DFT results

At the LDA level, Pb2TeBr2 (space group R-3m, rhombohedral) shows an elastic constant C13 of 18.28 GPa, an elastic constant C33 of 28.77 GPa, an elastic constant C44 of 13.60 GPa and a Poisson's ratio (Hill average) of 0.293.

At the optB88-vdW level, CuWTi (space group I4mm, tetragonal) shows a volume of 15 Å³ per atom.

At the PBEsol level, Y2PtCu (space group Fm-3m) (on the lattice of Y2PtAg) shows a density of states within about 0.2 eV of the Fermi level of 0.657 states/eV per atom and a mean Fermi velocity of 5.322 10⁵ m/s.

According to LDA, FeGa (space group Pm-3m) has a bulk modulus of 219 GPa.

At the PBEsol level, AlAg2Ca3 (space group Cmmm, orthorhombic) shows a density of states within about 0.2 eV of the Fermi level of 0.593 states/eV per atom, a Drude plasma energy (mean over directions) of 4.450 eV and a resistivity times mean free path, ρλ (mean over directions) of 15.89 10⁻¹⁶ Ω m².

At the SOGGA level, TiReSeTe3 (space group P3m1) (remark: doubtful) shows a magnetic moment of 0.0 μB per atom.

According to HSE12s, LiScCuAl (space group F-43m) (on the lattice of LiScAuAl) has a lowest optical phonon at the zone centre (negative if imaginary) of 166.2 cm⁻¹.

At the r²SCAN level, ReRh2 (space group Cmcm) (+2% biaxial strain in the (010) plane) shows a longest distance from Re to its first shell of neighbours of 2.757 Å and a strain normal to the (010) plane of -1.300 %.

According to LDA, Al3Ga2O8 (space group C2/m, monoclinic) has a density of states within about 0.4 eV of the Fermi level of 0.386 states/eV per atom.

At the LC-ωPBE level, WAlInO6 (space group P-31c, trigonal) (+3% biaxial strain in the (0001) plane) (remark: doubtful: the run may have ended in a false, metastable or unconverged electronic or spin state) shows a calculated smallest direct gap of 10.03 eV.

At the PET-OMAD-S+D3(BJ) (machine-learned potential) level, KNaLi2Be4P4 (space group C2/m) shows a transverse speed of sound in a polycrystal of 4.574 km/s and an elastic Debye temperature of 607.3 K.

At the HSE06 level, BeCd3S3Te (space group R3m, rhombohedral) (remark: without LO-TO splitting) shows a highest zone-center phonon of 450 cm⁻¹.

At the PBEsol level, NaEu4Ba (space group P4/mmm, tetragonal) shows a density of states within about 0.2 eV of the Fermi level of 1.735 states/eV per atom, a spin polarisation near the Fermi level of 41.82 %, a shear modulus (Hill average) of 8.23 GPa, a Young's modulus (Hill average) of 20.37 GPa, an elastic constant C11 of 26.94 GPa and an elastic constant C12 of 1.80 GPa.

At the HSE06 level, ZnPdLaGe2 (space group I-4m2, tetragonal) (-2% biaxial strain in the (110) plane) shows a calculated band gap of 0.0 eV.

According to r²SCAN, La2AgC3O9F (space group P-6m2, hexagonal) (remark: doubtful) has a hole mass (harmonic mean over directions) of 2.005 m_e.

According to SevenNet-0+D3(BJ) (machine-learned potential), AgCaSb (space group P63mc, hexagonal) (remark: without LO-TO splitting) has a highest zone-center phonon of 163 cm⁻¹.

At the PET-MAD-S 1.6 (machine-learned potential) level, Mg3K2GeP4 (space group C222, orthorhombic) shows a volume of 25 Å³ per atom.

According to PBEsol, Nb2Pb3O8 (space group R-3m, rhombohedral) has a hole mass (harmonic mean over directions) of 0.870 m_e.

At the PET-OMat-S (machine-learned potential) level, Zn2MgBeS4 (space group P-42m, tetragonal) shows a volume of 19 Å³ per atom.

According to PBEsol, Al4Ni (space group R-3m, rhombohedral) has a density of states within about 0.2 eV of the Fermi level of 0.376 states/eV per atom.

According to r²SCAN+SOC, RuPbTeO6 (space group P312, trigonal) (-2% biaxial strain in the (0001) plane) has a magnetic moment of 0.2 μB per atom.

At the r²SCAN level, Pb2Sn2S3Te (space group Pmmm) shows a density of 6.584 g/cm³, a mean distance to the nearest neighbour of 2.963 Å, a lattice constant a of 4.251 Å, a lattice constant b of 6.114 Å, a lattice constant c of 8.495 Å and a mean distance from S to its 6 nearest neighbours of 2.997 Å.

According to PBEsol on HSE06 bands + SOC, cubic Na3Sb (+1.5% biaxial strain in the (001) plane) has an electron mobility at 300 K (mean over directions) of 780.8 cm²/(V s), an electron mobility at 300 K (in the strained plane, on average) of 774.3 cm²/(V s), an electron mobility at 300 K (normal to the strained plane) of 793.6 cm²/(V s), a hole mobility at 300 K (mean over directions) of 22.57 cm²/(V s), a hole mobility at 300 K (in the strained plane, on average) of 22.65 cm²/(V s) and a hole mobility at 300 K (normal to the strained plane) of 22.42 cm²/(V s).

According to PBEsol, Al3Ga3P4As2 (space group P3m1, trigonal) has a bulk modulus of 80 GPa.

At the r²SCAN level, GaZr2N (space group P63/mmc, hexagonal) shows a density of 6.862 g/cm³, a mean distance to the nearest neighbour of 2.432 Å, a lattice constant a of 3.264 Å, a lattice constant c of 13.96 Å and a mean distance from the Zr site to its 3 nearest neighbours of 2.271 Å.

According to RS-DDH, In3P2As (space group P63mc, hexagonal) has a calculated band gap of 0.8 eV.

According to LDA, MoAs2 (space group Pa-3) (remark: doubtful: it includes the strain energy of another functional's geometry) has an energy relative to the C2/m structure of 763.5 meV/atom.

According to WC, Cd2PCl2 (space group C2/m, monoclinic) (remark: doubtful) has a hole mass (harmonic mean over directions) of 0.945 m_e.

According to PET-MAD-S 1.6 (machine-learned potential), CdZnSe2 (space group Cm, monoclinic) has a highest zone-centre vibration of the computed cell of 205.5 cm⁻¹.

At the SG4 level, AgAlSSe (space group I212121) shows a formation energy of -0.6 eV per atom.

According to r²SCAN, CaSrBa2 (space group P4mm, tetragonal) has a density of states within about 0.2 eV of the Fermi level of 1.166 states/eV per atom, a mean Fermi velocity of 2.195 10⁵ m/s, a Drude plasma energy (mean over directions) of 1.668 eV, a Drude plasma energy (in the basal plane) of 1.734 eV, a resistivity times mean free path, ρλ (mean over directions) of 55.14 10⁻¹⁶ Ω m² and a resistivity times mean free path, ρλ (in the basal plane) of 51.49 10⁻¹⁶ Ω m².

According to LDA, Ru2W3Ta (space group Cmmm, orthorhombic) (on the lattice of TaW3Ag2) has a density of states within about 0.2 eV of the Fermi level of 1.322 states/eV per atom.